rev-vdW-DF2//r2SCAN+rVV10 predicts that the reaction Mo(CO)6 → Mo(CO)5* + CO* at a full inhibitor layer of butanoic acid (bound by nPrCOOH → C4H7O* + O* + ½ H2; 3.9 per nm²), less one molecule per cell, on clean Mo(110) (supercell area of 1.54 nm²) (remark: not checked against measurements) has a final-state energy with products adsorbed, relative to reactants at infinite separation of -1.02 eV. r2SCAN ΔSCF on HSE06 geometries gives an Al atom (bonded to 4 O at 1.73 to 1.81 Å; 3.1 Å from the defect's centre; 0.9 Å into the amorphous InGaZn4O7 from the interface) at an O vacancy with added 2 H (charge +4; 1.6 Å into the amorphous Al2O3 from the interface) in a stack of a-Al<sub>2</sub>O<sub>3</sub>/a-InGaZn<sub>4</sub>O<sub>7</sub> stack (remark: atoms' shifts narrowly missed their lab check; one small model of the interface; includes a wider rearrangement of the stack; atoms move off their sites; the passivant doesn't stay bonded at the defect; the frozen core made Al's shifts 12% off in test molecules; includes this model's interface dipole) an Al 2p BE shift (reference: mean peak position inside the amorphous Al<sub>2</sub>O<sub>3</sub>, defect absent) of 1.08 eV. r2SCAN+rVV10 predicts that a nonpolar o-phase (Pbcn) Hf<sub>0.5</sub>Zr<sub>0.5</sub>O<sub>2</sub> (100) film with 8 layers of metal ions and vacuum on both sides (hkl relative to a 4.9 Å × 5.7 Å × 5.2 Å cell, alternating Hf and Zr cation planes, unpassivated) (remark: not checked against measurements; the k-mesh can miss a band edge) has an electron affinity (EA) based on the bulk conduction band edge, averaged over the top and bottom surfaces of 2.73 eV. PBE0-D3(BJ)//ωB97X-D3(BJ) predicts that dissociative electron ionisation of an isolated BHI molecule giving neutral BH, I⁺ and 2 outgoing electrons (remark: not checked against measurements) has a thermochemical onset at 0 K of 13.56 eV.